Simulation summary

With r²SCAN molecular dynamics, we obtain for the recoil ejection of F from the surface of aluminum (111) (clean starting surface, added fluorine coverage 21.8 nm⁻²) (momentum imparted along the outward normal to the topmost atom, F, held to the surface by 2 F-Al bonds, 0.83 nm² surface cell at 0 K) (remark: this method missed its lab check on differences between elements' cohesive energies; the fragment may still share charge with the slab where its flight was stopped) a threshold recoil energy of 9.60 eV and a ratio of the threshold recoil energy to the frozen-atom removal energy of 1.21.